Simulation summary

MgN$_6$Zr$_4$ (C2/m)
functional: r²SCAN
G: 115 GPa
tensile modulus: 288 GPa

Ga4AlAs5 (I-4)
functional: r²SCAN
G: 47 GPa
tensile modulus: 116 GPa

AuVO3 (Fmmm)
functional: r²SCAN
G: 15 GPa
tensile modulus: 39 GPa

LiNbO3-type FeO$_3$Sc
functional: r2SCAN+U
G: 85 GPa
tensile modulus: 224 GPa

MnP-type AsCo
functional: r²SCAN
G: 87 GPa
tensile modulus: 220 GPa

Pt2IrTe4 (R-3m)
functional: r2SCAN+rVV10
G: 27 GPa
tensile modulus: 72 GPa

In$_3$Na$_2$ScTe$_6$ (P$\bar{3}$m1)
functional: r2SCAN+rVV10
G: 22 GPa
tensile modulus: 56 GPa

MgO$_8$Si$_2$Sr$_3$ (C2/c)
functional: r²SCAN
G: 65 GPa
tensile modulus: 163 GPa